{"formula": "TiN", "sg": "Fm-3m, #225", "case": "randomly distributed substitutional Mo on Ti sites, 24% of Ti sites, equivalent to 12.0 per 100 total lattice sites", "xc": "GGA-PBEsol", "typical distance from Mo to the nearest Mo [Å]": 2.74, "typical distance from Mo to the nearest Ti [Å]": 2.80, "typical distance from Mo to the nearest N [Å]": 2.11, "typical distance from Ti to the nearest Ti [Å]": 2.93, "typical distance from Ti to the nearest N [Å]": 2.06, "typical distance from N to the nearest N [Å]": 2.90}